DFT results

transition-state theory on HSE06-D3(BJ)//r²SCAN+rVV10 run on a-HfO₂ with a surface OH coverage of 6.7 per nm², reaction [CH3S]* + HfCl4 → Cl* + [CH3S]HfCl3 at a full inhibitor layer of methanethiol (bound by MeSH + OH* → CH3S* + H2O; 3.3 per nm²), less one molecule per cell,, 1.19 nm² cell, gas at 10 Pa (remark: not checked against measurements; from a constrained structure, not a true saddle; in the adsorbed product the ligand only bridges to the surface; one patch of a glass that a learned potential made; the true top may be higher; with estimated vibrations) finished: log10(r_net / s⁻¹) per site at 150 °C, competing reactions neglected = -2.1, log10(r_net / s⁻¹) per site at 250 °C, competing reactions neglected = -0.1, log10(r_net / s⁻¹) per site at 350 °C, competing reactions neglected = 3.0
transition-state theory on rev-vdW-DF2//r²SCAN+rVV10 run on clean TiN(100), MoCl5 adsorbed on a full inhibitor layer of pentanenitrile (bound by BuCN → C5H8N* + ½ H2; 2.8 per nm²), 1.78 nm² cell (remark: not checked against measurements; with estimated vibrations) finished: k_B T² d ln k_des/dT for molecular desorption at 400 °C = 2.80 eV, log10(k_des/s⁻¹) for molecular desorption at 250 °C = -7.7, log10(k_des/s⁻¹) for molecular desorption at 400 °C = -1.7, log10(k_des/s⁻¹) for molecular desorption at 550 °C = 2.1
transition-state theory on r²SCAN+rVV10 run on a-SiO₂ with a surface OH coverage of 4.1 per nm², reaction O-H* + MoO2Cl2 → O-MoO2Cl* + HCl at a full inhibitor layer of phenylphosphonic acid (bound by PhPO3H2 + OH* → PC6H6O3* + H2O; 3.4 per nm²), 1.45 nm² cell, gas at 10 Pa (remark: not checked against measurements; a higher saddle may lie on the way; a surface atom is drawn up, over an unknown barrier; an unconfirmed saddle; one patch of a glass that a learned potential made; the slab has a lower form; with estimated vibrations) finished: lg(A/s⁻¹) for the forward reaction of the adsorbed reactant, T = 400 °C = 13.2, log10 of the first-order rate constant for reaction of the adsorbed species, in s⁻¹, at 400 °C = -4.4
transition-state theory on r²SCAN+rVV10 run on W(110) (clean surface), reaction [C6H5FN]* + MoCl5 → Cl* + [C6H5FN]MoCl4* at a full inhibitor layer of FC6H4NH2 (bound by FC6H4NH2 → C6H5NF* + ½ H2; 2.7 per nm²), 1.48 nm² cell, gas at 10 Pa (remark: not checked against measurements; each molecule is taken to wait as the bound ion; from a constrained structure, not a true saddle; with estimated vibrations) finished: base-10 logarithm of the reverse rate coefficient in s⁻¹ at 400 °C = 5.3